Simulation summary

Mg3In4Ga (C2/m) by r²SCAN -> L* value 93, a* value 0.00, CIELAB b* -2, C* value in CIELAB color space 2
tungsten diselenide (P-6m2) by r²SCAN+rVV10 -> rate of change of the band gap with pressure -97.6 meV/GPa, calculated band gap volume deformation potential 3.41 eV, calculated hydrostatic deformation potential of the lowest direct gap (dE/d ln V) -0.79 eV, incompressibility K 34.9 GPa [expt.: WSe2 (P63/mmc): bulk modulus 72 GPa]
CuRu5V4 (P4/mmm) by r²SCAN -> Drude plasma frequency 3.68 eV, v_F,rms 3.35 ×10⁵ m/s, figure of merit ρ_0λ 13.9 ×10⁻¹⁶ Ω m², minimum plasma energy ħω_p 2.27 eV, maximum plasma energy ħω_p 4.21 eV, ρλ product along the best axis 10.3 ×10⁻¹⁶ Ω m²
AuNi4Ta (F-43m) by r²SCAN -> volume 12.4 Å³ per atom
MoHfMgO6 (P42nm) by r²SCAN with spin–orbit coupling -> r2SCAN+SOC band gap 2.14 eV
Y8CSe4S3 (R-3m) by r²SCAN -> real part of the relative permittivity at 633 nm -3.2, imaginary part of the dielectric function at 633 nm 5.0
NaLiSe (Pnma) by r²SCAN -> B/G 1.43, longitudinal acoustic velocity 4.57 km s⁻¹, speed of sound (transverse waves) 2.75 km s⁻¹, average sound speed v_avg 3.04 km s⁻¹, Debye temp. 337 K, amorphous limit of the lattice thermal conductivity 0.77 W m⁻¹ K⁻¹
RbCdPdF6 (Imma) by r²SCAN -> net magnetic moment μ 0.00 μ_B/atom
ZrPb2F8 (Pnma) by r²SCAN -> E_f -3.27 eV atom⁻¹
Ti3ZrC2Sb2 (P3m1) by r²SCAN -> reflectance dip wavelength 480 nm, dip reflectance 40 %
V2BaP2 (I4/mmm) by r²SCAN -> calculated band gap E_g 0.00 eV
Ti2Fe2Ir2ZnAl (P-4m2) by r²SCAN -> mean net atomic charge of Ti from Bader analysis 1.48 e, mean net atomic charge of Fe from Bader analysis -0.30 e, mean net atomic charge of Ir from Bader analysis -2.29 e, mean net atomic charge of Zn from Bader analysis 0.22 e, mean net atomic charge of Al from Bader analysis 2.01 e
ZnAgYLa (F-43m) by r²SCAN -> La 5d partial density of states at the Fermi level per eV per La atom 1.03, La 4f partial density of states at the Fermi level per eV per La atom 0.11, Y 4d partial density of states at the Fermi level per eV per Y atom 0.79, Ag 4d partial density of states at the Fermi level per eV per Ag atom 0.078, Zn 3d partial density of states at the Fermi level per eV per Zn atom 0.010
In3Bi2O8 (C2/m) by HSE -> max abs(m) in O atomic spheres 0.14 μB
Co2Ti3Sb(PO4)6 (P1) by r²SCAN+U -> bulk modulus 111 GPa
In3Ni2Sr3 (Cmcm) by r²SCAN -> EFG V_zz (Ni) -0.71 ×10²¹ V/m², EFG asymmetry parameter η at the Ni site 0.77, Ni quadrupolar coupling magnitude 2.79 MHz, highest NQR transition frequency for Ni 1.53 MHz